GGA-PBEsol predicts that a thin (101̄1)-oriented layer of Fe₃AlGe (slab thickness of about 8 Å, indexed in the ordered cell, Al atoms nearest the surface replaced with Zn) has a magnetization M of 1.03 μ_B/atom.
GGA-PBEsol predicts that a (100)-oriented surface of VCrFe (P4/nmm) (7.1 Å thick) (remark: doubtful) has a magnetization M of 0.72 μ_B/atom.
GGA-PBEsol gives a (110)-oriented surface of TiMnRhCo (F4̄3m) (4.2 Å thick) a magnetization M of 1.02 μ_B/atom.
GGA-PBEsol gives Rh₃CrAs₄ (Pm) a magnetization M of 0.16 μ_B/atom.
GGA-PBEsol gives a (100) film of MnPd2Ga (about 8 Å thick ({110} on the underlying tetragonal axes), with Al for the outermost Ga) a magnetization M of 1.08 μ_B/atom.
HSE gives a thin (001)-oriented layer of PtNi₂ (approx. thickness 11 Å, Cu instead of the outermost Ni) (remark: doubtful: the cells may be in different spin or electronic states, so their differences needn't come from the stated change) a magnetization M of 0.64 μ_B/atom.
r²SCAN predicts that CrTiSiN (R3m) has a magnetization M of 0.58 μ_B/atom.
HSE predicts that a (101̄0)-oriented surface of LiCrSe₂ (P3̄m1) (9.5 Å thick) has a magnetization M of 0.75 μ_B/atom.
vdW-DF2 gives a (110)-oriented surface of VMnFeAl (F4̄3m) (6.0 Å thick) (remark: doubtful) a magnetization M of 0.71 μ_B/atom.
r2SCAN+rVV10 gives a (110)-oriented surface of Zr₂CrZn (P4/mmm) (9.2 Å thick) a magnetization M of 0.44 μ_B/atom.
r²SCAN gives MnCo₂As₂ (P3̄m1) a magnetization M of 1.00 μ_B/atom.
GGA-PBEsol gives the (100) surface of ErMn2Ge2 (I4/mmm) (5.8 Å film) a magnetization M of 1.42 μ_B/atom.